r2SCAN meta-GGA predicts that an O(Se)-v(Se) pair in 2H-tungsten diselenide (2H polytype, at the measured lattice, charge 0, C3v symmetry) has an average distance between the defect O atom and 3 neighboring W atoms of 2.048 angstrom and a net spin magnetic moment of 0 μ_B.